With r²SCAN+rVV10, we obtain for K₂MgNi₃O₈ (potassium magnesium nickel oxide) (C2/m, No. 12) a mass density of 3.89 g/cm³ and a cohesive energy of 4.43 eV per atom.
Calculations on CoICl (Pna2₁, No. 33) with r2SCAN yield a mass density of 3.71 g/cm³ and a cohesive energy of 3.06 eV per atom.
Calculations on RbPdCrF₆ (rubidium palladium chromium fluoride) (Amm2, No. 38) with r²SCAN+U yield a mass density of 4.13 g/cm³.
With r²SCAN+rVV10, we obtain for RbBF₄ (I4̄, No. 82) a mass density of 3.40 g/cm³ and a cohesive energy of 5.04 eV per atom.
With r²SCAN+rVV10, we obtain for SnClF (Pnma, No. 62) a mass density of 4.35 g/cm³, a ΔE vs. competing phases of -5 meV atom⁻¹ and a cohesive energy of 3.74 eV per atom.
Calculations on Ag2PdBr3Cl3 (P31m) with r2SCAN yield a mass density of 5.18 g/cm³, a ΔE vs. competing phases of 27 meV atom⁻¹ and a cohesive energy of 2.45 eV per atom.
With optB86b-vdW, we obtain for K2PtTe2 (Immm) a mass density of 5.50 g/cm³ and a ΔE vs. competing phases of -48 meV atom⁻¹.
With r²SCAN+U, we obtain for K3NiF6 (I4/m) a mass density of 3.08 g/cm³ and a ΔE vs. competing phases of 3 meV atom⁻¹.
With PBE0, we obtain for Ca6Zr5TiF36 (C2/m) a mass density of 2.58 g/cm³ and a ΔE vs. competing phases of 1 meV atom⁻¹.
Calculations on SrEuAs2 (P63/mmc) with r2SCAN yield a mass density of 5.40 g/cm³, a ΔE vs. competing phases of 12 meV atom⁻¹, a cohesive energy of 3.74 eV per atom and a D(E_F) of 0.14 per eV per atom.
Calculations on double perovskite IrScSr₂O₆ with r2SCAN yield a mass density of 6.64 g/cm³, a ΔE vs. competing phases of -55 meV atom⁻¹, a cohesive energy of 5.82 eV per atom and a D(E_F) of 0.29 per eV per atom.
With r2SCAN, we obtain for LuMoB₄ (lutetium molybdenum boride) (Cmmm, No. 65) a mass density of 8.49 g/cm³, a ΔE vs. competing phases of 9 meV atom⁻¹, a cohesive energy of 6.46 eV per atom and a D(E_F) of 0.05 per eV per atom.
Calculations on CaMg₂Bi₂ intermetallic (P3̄m1, No. 164) with PBE yield a mass density of 5.48 g/cm³, a ΔE vs. competing phases of -115 meV atom⁻¹ and a cohesive energy of 2.55 eV per atom. Measurements on it find a density of 5.8 g/cm³ (Al2CaSi2 type, direct density measurement).
Calculations on Ni₂Au₇P (nickel gold phosphide) (P6̄m2, No. 187) (spin-unpolarized) with r2SCAN yield a mass density of 15.92 g/cm³, a cohesive energy of 3.77 eV per atom and a D(E_F) of 0.316 per eV per atom.
Calculations on RbSb₂O₃Br (Fmm2, No. 42) with r²SCAN+rVV10 yield a mass density of 4.52 g/cm³ and a cohesive energy of 3.92 eV per atom.
Calculations on Mo₂LaSi₂C (P4/mmm, No. 123) with r2SCAN yield a mass density of 6.74 g/cm³, a ΔE vs. competing phases of -45 meV atom⁻¹, a cohesive energy of 5.87 eV per atom and a D(E_F) of 0.46 per eV per atom.
Calculations on K₅Lu₆VO₁₃ (potassium lutetium vanadium oxide) (P6̄m2, No. 187) with r²SCAN+U yield a mass density of 6.83 g/cm³ and a ΔE vs. competing phases of 36 meV atom⁻¹.
Calculations on DyAgAs2 (P4/nmm) with r2SCAN yield a mass density of 8.57 g/cm³, a ΔE vs. competing phases of 48 meV atom⁻¹ and a D(E_F) of 0.18 per eV per atom.
Calculations on fergusonite NbYO₄ with PBE yield a mass density of 5.40 g/cm³, a ΔE vs. competing phases of -89 meV atom⁻¹ and a cohesive energy of 7.12 eV per atom. As measured, NbYO4 (C2/c) has a density of 5.57 g/cm³ (β-fergusonite, calculated from cell).
With r2SCAN, we obtain for SbAs₂ (P3̄m1, No. 164) a mass density of 5.86 g/cm³, a cohesive energy of 2.74 eV per atom and a D(E_F) of 0.11 per eV per atom.
With r²SCAN+U, we obtain for MnHPO₄ (Cc, No. 9) a mass density of 3.30 g/cm³ and a ΔE vs. competing phases of 2 meV atom⁻¹.
Calculations on Cs₃EuAlTe₄ (cesium europium aluminum telluride) (P1, No. 1) with PBE yield a mass density of 3.90 g/cm³, a ΔE vs. competing phases of 92 meV atom⁻¹ and a cohesive energy of 2.96 eV per atom.
With r²SCAN+rVV10, we obtain for Cs₂O (cesium oxide) (Pnma, No. 62) a mass density of 4.84 g/cm³, a ΔE vs. competing phases of 36 meV atom⁻¹ and a cohesive energy of 2.63 eV per atom. Experimentally, Cs2O (R-3m) has a cohesive energy of 723 kJ/mol, or 2.5 eV per atom (atomization energy of the solid, per formula unit). Experimentally, Cs2O (hexagonal, R-3m) has a density of 4.65 g/cm³ (298 K).
Calculations on ZnMn₄O₅ (zinc manganese oxide) (I4̄, No. 82) with r²SCAN+U yield a mass density of 4.68 g/cm³ and a ΔE vs. competing phases of 14 meV atom⁻¹.
With r2SCAN, we obtain for NiB₂O₄ (C2/c, No. 15) a mass density of 4.48 g/cm³, a ΔE vs. competing phases of -9 meV atom⁻¹ and a cohesive energy of 6.22 eV per atom.
Calculations on MnWCl5 (P2) with r²SCAN+U yield a mass density of 3.64 g/cm³ and a ΔE vs. competing phases of 66 meV atom⁻¹.
With r2SCAN, we obtain for Ba₂MnTcO₆ (barium manganese technetium oxide) (Fm3̄m, No. 225) a mass density of 6.95 g/cm³, a ΔE vs. competing phases of 72 meV atom⁻¹, a cohesive energy of 5.51 eV per atom and a D(E_F) of 0.32 per eV per atom.
With r2SCAN, we obtain for Na₅InS₄ (sodium indium sulfide) (P2₁2₁2, No. 18) a mass density of 2.44 g/cm³ and a cohesive energy of 3.16 eV per atom.
With r²SCAN+rVV10, we obtain for TlCuCdTe₂ (thallium copper cadmium telluride) (I4̄m2, No. 119) a mass density of 7.57 g/cm³ and a cohesive energy of 2.82 eV per atom.
Calculations on ScPtGa₄ intermetallic (Cmcm, No. 63) (spin-unpolarized) with r2SCAN yield a mass density of 8.35 g/cm³, a cohesive energy of 4.12 eV per atom and a D(E_F) of 0.261 per eV per atom.
With r2SCAN, we obtain for Pd₂IrSb (palladium iridium antimonide) (Fm3̄m, No. 225) a mass density of 13.52 g/cm³, a ΔE vs. competing phases of 437 meV atom⁻¹, a cohesive energy of 4.38 eV per atom and a D(E_F) of 0.76 per eV per atom.
With r²SCAN+rVV10, we obtain for Th₃SbN₃F₃ (R3m, No. 160) a mass density of 8.35 g/cm³ and a cohesive energy of 6.70 eV per atom.